Calculated properties

The reaction O-H* + Ru(tmm)(CO)3 → O-Ru(CO)3(tmm·H)* (Ru(tmm)(CO)3 = tricarbonyl(trimethylenemethane)ruthenium) at a full inhibitor layer of butanethiol (bound by BuSH + OH* → C4H9S* + H2O; 5.2 per nm²), less one molecule per cell, on a-InGaZnO4 with an OH site density of 6.9 sites/nm² (lateral cell area: 1.16 nm²) was studied in optB88-vdW//r²SCAN+rVV10 (remark: not checked against measurements; a higher saddle may lie on the way; from a constrained structure, not a true saddle; one patch of a glass that a learned potential made; the slab has a lower form), where its transition-state energy (relative to the separated reactants) equals 2.34 eV, its activation barrier (from the adsorbed state) equals 2.99 eV and its shift of the transition-state energy by the inhibitor (inhibited less uninhibited surface, each at its best site) equals 2.20 eV.